First-principles data

According to r2SCAN+rVV10+SOC, ordered Cd0.5Hg0.5S (space group R-3m) has a near-Fermi-level density of states (DOS, window half-width ≈ 0.2 eV) of 0.182 states/eV per atom and a mean Fermi speed of 3.854 10⁵ m/s. According to DFT (PBE), NbTaCN (space group Pmm2) (uniaxially strained by +2% along [010], zero transverse strain) has a near-Fermi-level density of states (DOS, window half-width ≈ 0.2 eV) of 0.551 states/eV per atom, an energy difference ΔE with respect to the unstrained lattice of 10.51 meV atom⁻¹ and a uniaxial stress (+ tensile, − compressive) of 14.81 GPa. According to r2SCAN+rVV10, B2 AgSc (space group Pm-3m) has a near-Fermi-level density of states (DOS, window half-width ≈ 0.2 eV) of 0.718 states/eV per atom. At the DFT-LDA level, Ti2NaO3 (space group P-3m1) (uniaxially strained by -3.6% along [11-20], zero transverse strain) shows a near-Fermi-level density of states (DOS, window half-width ≈ 0.2 eV) of 0.311 states/eV per atom. At the DFT-LDA level, MoTi3N2 (space group Imm2) shows a near-Fermi-level density of states (DOS, window half-width ≈ 0.2 eV) of 0.662 states/eV per atom. According to r2SCAN meta-GGA, VAg4O4 (space group I-4) (remark: doubtful) has a near-Fermi-level density of states (DOS, window half-width ≈ 0.2 eV) of 0.155 states/eV per atom. According to DFT (PBE), Co2SSb2O (space group Pm) ((010) biaxial strain, ε = -0.75%) (remark: doubtful) has a near-Fermi-level density of states (DOS, window half-width ≈ 0.2 eV) of 0.221 states/eV per atom. At the optB88-vdW level, MoReS2Se2 (space group P3m1) shows a near-Fermi-level density of states (DOS, window half-width ≈ 0.2 eV) of 0.626 states/eV per atom. At the optB88-vdW level, Bi2Sn3 (space group Pn-3m) (lattice fixed to that of Hg3Bi2) (remark: doubtful) shows a near-Fermi-level density of states (DOS, window half-width ≈ 0.2 eV) of 0.324 states/eV per atom. At the WC level, Ni6FeMn (space group P4/mmm) shows a near-Fermi-level density of states (DOS, window half-width ≈ 0.2 eV) of 0.754 states/eV per atom, a degree of spin polarisation around E_F of -35.62 % and a largest single-site spin moment (m_max) of 3.290 μB. At the r2SCAN meta-GGA level, SeMoO6 (space group P4/mmm) (at p = 7.5 GPa) shows a near-Fermi-level density of states (DOS, window half-width ≈ 0.2 eV) of 0.255 states/eV per atom. According to DFT (PBE), BiHgLi2 (space group F-43m) has a near-Fermi-level density of states (DOS, window half-width ≈ 0.2 eV) of 0.605 states/eV per atom and a mean Fermi speed of 5.100 10⁵ m/s. At the TPSS level, BaPtSn (space group P-6m2) shows a near-Fermi-level density of states (DOS, window half-width ≈ 0.2 eV) of 0.812 states/eV per atom. According to PBE+D3(BJ), ZrLaBr2 (space group R3m) (biaxially strained by +1% in the (0001) plane, cell otherwise fixed) (remark: doubtful: the average over energy may be far from the value at the Fermi level itself, and can even change the other way) has a near-Fermi-level density of states (DOS, window half-width ≈ 0.2 eV) of 1.143 states/eV per atom. According to DFT (PBEsol), AuPdCoFe3 (space group Amm2) (lattice fixed to that of Fe3CoPdNi) has a near-Fermi-level density of states (DOS, window half-width ≈ 0.2 eV) of 0.596 states/eV per atom, a degree of spin polarisation around E_F of -53.60 % and a largest single-site spin moment (m_max) of 2.692 μB. According to LDA (VWN), rutile NbO2 (space group P42/mnm) has a near-Fermi-level density of states (DOS, window half-width ≈ 0.2 eV) of 0.496 states/eV per atom.